HSE06 gives trigonal NbW<sub>3</sub>MoC<sub>5</sub> (P3m1) (remark: doubtful: it includes the strain energy of another functional's geometry) an E<sub>f</sub> of -0.2 eV atom⁻¹.
vdW-DF-cx gives Ga2S2Te (Cc) an E<sub>f</sub> of -0.6 eV atom⁻¹.
HSE06 gives orthorhombic CaZn<sub>3</sub>S<sub>2</sub>Se<sub>2</sub> (Amm2) an E<sub>f</sub> of -1.1 eV atom⁻¹.
PBEsol predicts that cubic Zn<sub>4</sub>Si (Im-3m) has an E<sub>f</sub> of 0.3 eV atom⁻¹.
LDA predicts that cubic HfCuRhIn (F-43m) has an E<sub>f</sub> of -0.5 eV atom⁻¹.
revTPSS predicts that tetragonal Sn<sub>3</sub>S<sub>2</sub>Se (P4/mmm) (remark: doubtful: it includes the strain energy of another functional's geometry) has an E<sub>f</sub> of -0.5 eV atom⁻¹.
HSE06 predicts that trigonal LaHfBiO<sub>6</sub> (P312) has an E<sub>f</sub> of -2.5 eV atom⁻¹.
r²SCAN+D3(BJ) predicts that HfNbSe2Te2 (P-3m1) has an E<sub>f</sub> of -0.9 eV atom⁻¹.
TPSS predicts that orthorhombic BaSrBr<sub>2</sub>I<sub>2</sub> (Imma) (remark: doubtful: it includes the strain energy of another functional's geometry) has an E<sub>f</sub> of -2.1 eV atom⁻¹.
LDA gives orthorhombic MnCoB (Ima2) an E<sub>f</sub> of -0.4 eV atom⁻¹.
HSE06 gives trigonal Ta<sub>2</sub>Os (P-3m1) an E<sub>f</sub> of -0.4 eV atom⁻¹.
mBEEF gives In2Al3As3Bi2 (Imm2) (remark: doubtful: it includes the strain energy of another functional's geometry) an E<sub>f</sub> of -0.3 eV atom⁻¹.
BEEF-vdW predicts that trigonal KMgRhCl<sub>6</sub> (P312) has an E<sub>f</sub> of -1.5 eV atom⁻¹.
PBEsol gives tetragonal CoCu<sub>2</sub>In (P4/mmm) an E<sub>f</sub> of 0.1 eV atom⁻¹.
r2SCAN gives MgZrGa6 (P4/mmm) an E<sub>f</sub> of -0.2 eV atom⁻¹.
MACE-MPA-0 (machine-learned potential) gives cubic MgTaZn<sub>2</sub> (Fm-3m) an E<sub>f</sub> of 0.2 eV atom⁻¹.
RPA@r²SCAN predicts that cubic RhRuAl<sub>2</sub> (Fm-3m) has an E<sub>f</sub> of -0.9 eV atom⁻¹.
PET-OMAD-S (machine-learned potential) gives tetragonal Ga<sub>2</sub>AlP<sub>2</sub>Sb (I-4m2) an E<sub>f</sub> of -0.3 eV atom⁻¹.
PET-OMAD-S (machine-learned potential) predicts that tetragonal Ti<sub>2</sub>Ta<sub>5</sub>Nb (I4/mmm) has an E<sub>f</sub> of 0.0 eV atom⁻¹.
r2SCAN predicts that tetragonal Ni<sub>8</sub>B<sub>3</sub>C (P422) has an E<sub>f</sub> of -0.1 eV atom⁻¹.
LDA predicts that LaYPdZn (F-43m) has an E<sub>f</sub> of -0.5 eV atom⁻¹.
LDA gives rhombohedral Pb<sub>2</sub>IrBiO<sub>6</sub> (R-3) (remark: doubtful: it includes the strain energy of another functional's geometry) an E<sub>f</sub> of -1.4 eV atom⁻¹.
r2SCAN predicts that Na2AgAuF8 (Fmmm) has an E<sub>f</sub> of -1.9 eV atom⁻¹.
SOGGA gives tetragonal CaCdYZn (P4mm) an E<sub>f</sub> of -0.3 eV atom⁻¹.
r²SCAN+D3(BJ)-ATM gives monoclinic BeMg<sub>3</sub>S<sub>4</sub> (Cm) (remark: doubtful: it includes the strain energy of another functional's geometry) an E<sub>f</sub> of -1.5 eV atom⁻¹.
r2SCAN predicts that hexagonal Y<sub>2</sub>CSe (P6<sub>3</sub>/mmc) has an E<sub>f</sub> of -1.4 eV atom⁻¹.
MACE-MPA-0 (machine-learned potential) predicts that trigonal LaZrCo<sub>2</sub>Ga<sub>2</sub> (P-3m1) has an E<sub>f</sub> of -0.5 eV atom⁻¹.
PBEsol gives tetragonal Zr<sub>2</sub>MoAu (P4/mmm) an E<sub>f</sub> of -0.4 eV atom⁻¹.
r2SCAN predicts that chalcopyrite CuBSe<sub>2</sub> (I-42d) (remark: doubtful: it includes the strain energy of another functional's geometry) has an E<sub>f</sub> of -0.2 eV atom⁻¹.
r2SCAN predicts that orthorhombic Nb<sub>2</sub>Ta<sub>2</sub>CN<sub>2</sub> (Imm2) has an E<sub>f</sub> of -1.0 eV atom⁻¹.
rev-vdW-DF2 predicts that monoclinic TeCl (C2/m) (remark: doubtful: it includes the strain energy of another functional's geometry) has an E<sub>f</sub> of -0.5 eV atom⁻¹.
PET-OMAD-S (machine-learned potential) predicts that rhombohedral CdHg<sub>2</sub>Zn<sub>2</sub>Se<sub>5</sub> (R3m) has an E<sub>f</sub> of -0.4 eV atom⁻¹.